formula	symmetry	system	theory	remark	result
TaPt₃	Pm-3m	-	HSE06	-	formation energy -0.7 eV/atom
Sr2AuGa	R3m	-	PBEsol	-	volume 34 Å³/atom
URuB₄	Cmmm	-	MS-B86bl	-	volume 10 Å³/atom
CaRh₂Sn₇	I4/mmm	-	HSE06	-	volume 23 Å³/atom
MnCo₄Al₂In	Pmmm	-	HSE06	-	density of states within about 0.2 eV of the Fermi level 0.372 states/eV per atom; spin polarisation near the Fermi level -28.56 %; largest spin moment on one atom 3.855 μB
NaRhS₂	R-3m	-	LDA	-	hole mass (harmonic mean over directions) 1.325 m_e
CdSc₂HfO₆	P-6m2	-	PBEsol	-	reflectance at 589 nm 14.34 %; refractive index at 589 nm 2.212; extinction coefficient at 589 nm 0.109; refractive index at 193 nm 2.213; extinction coefficient at 193 nm 1.192
Ni₅TlP	P4/mmm	-	r²SCAN	-	volume 12 Å³/atom
BaSnSb2O8	C2/m	-	MACE-MPA-0 (machine-learned potential)	-	formation energy -1.8 eV/atom
Co₃PtCu₃	Imm2	-	PET-OMat-S (machine-learned potential)	-	lowest optical phonon at the zone centre (negative if imaginary) 59.01 cm⁻¹
MgZn₂O₃	I-4m2	-1% (110) biaxial strain	PBEsol	-	lattice constant a 3.250 Å; lattice constant c 13.39 Å; density 4.770 g/cm³; mean distance to the nearest neighbour 1.969 Å; shortest distance from Mg to its first shell of neighbours 1.964 Å; longest distance from Mg to its first shell of neighbours 1.964 Å
SnPt₃S₄Se₄	P3m1	-	GFN1-xTB (tight binding)	-	density of states within about 0.4 eV of the Fermi level 0.450 states/eV per atom
Y6WO12	R-3	-	PBEsol	doubtful	electron effective mass 5.25 m_e
Hf2V2SSe7	P3m1	-	r²SCAN+D3(BJ)	-	magnetic moment 0.2 μB/atom
C₄Cl₃CoO₄Si	R3	at p = 4.5 GPa	HSE06+D3	-	computed band gap 5.3 eV
Mg₃Cd₂ZnS₆	P-4m2	-	PET-MAD-S 1.6 (machine-learned potential)	-	bulk modulus 62 GPa
VMnCoGe	P4mm	-	r²SCAN	-	bulk modulus 235 GPa
Li₃CeSb₂	P-3m1	-	MACE-MPA-0 (machine-learned potential)	-	volume 22 Å³/atom
ordered Ba₀.₇₅Ca₀.₂₅S	Pmma	-	HSE06	-	volume 31 Å³/atom
Pb3Fe2O4Cl2	I4/mmm	-	r²SCAN	-	volume 17 Å³/atom
Co₃Ni₄	R3	[1-100], [0001] shear strain component = +4.5%	PBEsol+DMFT	-	largest lasting moment of a d shell in the paramagnet 0.989 μB; largest instantaneous moment of a d shell 1.666 μB; mass enhancement of the quasiparticles 2.393
Rh₇Sn₃	C2/m	at p = 3 GPa	r²SCAN	-	longest distance from Rh to its first shell of neighbours 2.911 Å; change in volume -1.390 %
TiNbSn₂As₂	P4mm	-	LAK	-	computed band gap 0.0 eV
CrAg₃	I4/mmm	-	mBEEF	-	computed band gap 0.0 eV